DFT results

compound; system; theory; remark; result
gas-phase reaction Pt(CH3)2(cod) + Si2Cl6 → Pt(SiCl3)(CH3)(cod) + SiCl3CH3; cod: 1,5-cyclooctadiene; PW6B95-D3(BJ)//ωB97X-D3(BJ); "not checked against measurements; part of the path wasn't followed, so the barrier may be higher"; H(TS) − ΣH(isolated starting reactants) at 298 K for step 1 of 2 on the singlet path 103.1 kJ/mol
the gas-phase silylation Rh(acac)(cod) + SiHCl3 → Rh(SiCl3)(cod) + Hacac; Hacac: acetylacetone (enol), acac: acetylacetonate, cod: 1,5-cyclooctadiene; PW6B95-D3(BJ)//ωB97X-D3(BJ); not checked against measurements; H(TS) − ΣH(isolated starting reactants) at 298 K for step 2 of 2 on the singlet path 66.2 kJ/mol
homogeneous gas-phase protolytic reaction between Ta(OH)3I2 and H2O producing Ta(OH)4I and HI; -; PBE0-D3(BJ)//ωB97X-D3(BJ); the same calculation in ωB97M-V missed its lab check on activation energies; H(TS) − ΣH(isolated starting reactants) at 298 K for step 1 of 2 on the singlet path -24.4 kJ/mol
gas-phase ligand exchange Co(Me-amd)2 + Al(CH3)3 → Co(Me-amd)(CH3) + Al(Me-amd)(CH3)2; Me-amd: N,N'-dimethylacetamidinate; PW6B95-D3(BJ)//ωB97X-D3(BJ); not checked against measurements; ΔH≠ at T = 298 K, quartet spin surface, step 2 of 2, relative to separated reactants -78.6 kJ/mol
gas-phase ligand exchange TiCpCl3 + Al(CH3)3 → Ti(CH3)Cl3 + Al(CH3)2Cp; -; r²SCAN-D4//ωB97X-D3(BJ); "not checked against measurements; a lower saddle may exist"; H(TS) − ΣH(isolated starting reactants) at 298 K for step 2 of 2 on the singlet path 102.3 kJ/mol
homogeneous gas-phase protolytic reaction between RhF6 and HCOOH producing Rh(HCOO)F5 and HF; -; PW6B95-D3(BJ)//ωB97X-D3(BJ); the same calculation in ωB97M-V missed its lab check on activation energies; ΔH≠ at T = 298 K, quartet spin surface, step 2 of 3, relative to separated reactants 56.7 kJ/mol
vapor-phase conversion of PtF6 to Pt(CH3CH(CH3)O)F5 by protonolysis with CH3CH(CH3)OH (byproduct HF); -; PW6B95-D3(BJ)//ωB97X-D3(BJ); "the same calculation in ωB97M-V missed its lab check on activation energies; DFT didn't confirm the whole path; strong spin-orbit coupling is left out"; enthalpy of the activated complex at 298 K relative to the separated-reactant asymptote (triplet route, elementary step 2 of 2) -49.7 kJ/mol
gas-phase oxygen atom transfer reaction RhH(PF3)3 + N2O → RhH(O)(PF3)3 + N2; -; PBE0-D3(BJ)//ωB97X-D3(BJ); "the same calculation in ωB97M-V missed its lab check on activation energies; a far lower saddle may exist"; enthalpy of the activated complex at 298 K relative to the separated-reactant asymptote (triplet route, elementary step 2 of 2) 174.3 kJ/mol
the gas-phase ligand exchange Ir(CH2CHCHCH2)Cp + AlCl3 → Ir(CH2CHCHCH2)Cl + AlCpCl2; -; PBE0-D3(BJ)//ωB97X-D3(BJ); not checked against measurements; H(TS) − ΣH(isolated starting reactants) at 298 K for step 1 of 2 on the singlet path 11.9 kJ/mol
the gas-phase ligand exchange Ru(C2H5)Cp(CO)2 + SiH2I2 → RuCpI(CO)2 + SiH2ICH2CH3; -; r²SCAN-D4//ωB97X-D3(BJ); "not checked against measurements; DFT didn't confirm the whole path; part of the path wasn't followed, so the barrier may be higher"; enthalpy change from the separated reactants to the singlet activated complex at 298 K 147.1 kJ/mol
ligand redistribution MoH(O)2Br(g) + AlH3(g) → MoH2(O)2(g) + AlH2Br(g); -; PBE0-D3(BJ)//ωB97X-D3(BJ); not checked against measurements; H(TS) − ΣH(isolated starting reactants) at 298 K for step 1 of 2 on the singlet path -99.8 kJ/mol
the gas-phase ligand exchange Ti(CH3)Cl3 + Al(C2H5)3 → Ti(C2H5)(CH3)Cl2 + Al(C2H5)2Cl; -; PW6B95-D3(BJ)//ωB97X-D3(BJ); "not checked against measurements; DFT didn't confirm the whole path; a lower saddle may exist"; H(TS) − ΣH(isolated starting reactants) at 298 K for step 1 of 2 on the singlet path -34.0 kJ/mol
the gas-phase ligand exchange TaI5 + BCl3 → TaClI4 + BCl2I; -; PBE0-D3(BJ)//ωB97X-D3(BJ); not checked against measurements; H(TS) − ΣH(isolated starting reactants) at 298 K for step 1 of 2 on the singlet path -0.8 kJ/mol
ligand redistribution TiBr4(g) + TiCl4(g) → TiBr3Cl(g) + TiBrCl3(g); -; PW6B95-D3(BJ)//ωB97X-D3(BJ); not checked against measurements; H(TS) − ΣH(isolated starting reactants) at 298 K for step 2 of 2 on the singlet path 2.8 kJ/mol
vapor-phase SiHCl insertion into a bond of NiCl2 producing Ni(SiHCl2)Cl; -; PBE0-D3(BJ)//ωB97X-D3(BJ); "the same calculation in ωB97M-V missed its lab check on activation energies; spin-contaminated; part of the path wasn't followed, so the barrier may be higher"; enthalpy change from the separated reactants to the singlet activated complex at 298 K -104.9 kJ/mol
gas-phase reaction CoCp(CO)2 + SiF(OSiH3)3 → CoF(CO)2 + Si(OSiH3)3(cyclo[CHCHCHCHCH]); "second reactant: a molecular model of a fluoride; surface modeled: silica"; PBE0-D3(BJ)//ωB97X-D3(BJ); "not checked against measurements; another of the model's groups binds in the highest saddle, which may lie too low"; enthalpy of the activated complex at 298 K relative to the separated-reactant asymptote (triplet route, elementary step 2 of 2) 146.6 kJ/mol
ligand redistribution TaH(CH3)2Cl2(g) + AlH3(g) → TaH2(CH3)Cl2(g) + AlH2(CH3)(g); -; PW6B95-D3(BJ)//ωB97X-D3(BJ); not checked against measurements; H(TS) − ΣH(isolated starting reactants) at 298 K for step 2 of 2 on the singlet path -45.0 kJ/mol
gas-phase ligand exchange Ti(CH3)CpCl2 + Al(CH3)3 → Ti(CH3)2CpCl + Al(CH3)2Cl; -; r²SCAN-D4//ωB97X-D3(BJ); not checked against measurements; H(TS) − ΣH(isolated starting reactants) at 298 K for step 1 of 2 on the singlet path -23.4 kJ/mol
ligand redistribution Al(CH3)2Cl(g) + TiCl4(g) → Al(CH3)Cl2(g) + Ti(CH3)Cl3(g); -; r²SCAN-D4//ωB97X-D3(BJ); "not checked against measurements; the saddle lies below the separated products; part of the path wasn't followed, so the barrier may be higher"; enthalpy change from the separated reactants to the singlet activated complex at 298 K 5.7 kJ/mol
ligand redistribution WHF5(g) + AlH3(g) → WH2F4(g) + AlH2F(g); -; PBE0-D3(BJ)//ωB97X-D3(BJ); "not checked against measurements; one step's saddle wasn't found in DFT"; H(TS) − ΣH(isolated starting reactants) at 298 K for step 2 of 2 on the singlet path -151.0 kJ/mol
gas-phase ligand exchange between Rh(hfac)(CO)2 and AlCl3 yielding RhCl(CO)2 and Al(hfac)Cl2; hfac: hexafluoroacetylacetonate; r²SCAN-D4//ωB97X-D3(BJ); not checked against measurements; H(TS) − ΣH(isolated starting reactants) at 298 K for step 2 of 2 on the singlet path -85.8 kJ/mol
gas-phase oxidative addition Pt(acac)2 + CH4 → PtH(acac)2(CH3); acac: acetylacetonate; PBE0-D3(BJ)//ωB97X-D3(BJ); the same calculation in ωB97M-V missed its lab check on activation energies; H(TS) − ΣH(isolated starting reactants) at 298 K for step 1 of 2 on the singlet path 160.4 kJ/mol
gas-phase oxidative addition Rh(EtCp) + H2S → RhH(EtCp)(SH); -; PW6B95-D3(BJ)//ωB97X-D3(BJ); the same calculation in ωB97M-V missed its lab check on activation energies; enthalpy of the activated complex at 298 K relative to the separated-reactant asymptote (triplet route, elementary step 1 of 2) -90.0 kJ/mol
gas-phase silylation Ni(Me-amd)2 + Si2H6 → Ni(Me-amd)(SiH3) + SiH3N(C(CH3)(NCH3))(CH3); Me-amd: N,N'-dimethylacetamidinate; r²SCAN-D4//ωB97X-D3(BJ); "not checked against measurements; spin-contaminated; a far lower saddle may exist"; H(TS) − ΣH(isolated starting reactants) at 298 K for step 2 of 2 on the singlet path -21.2 kJ/mol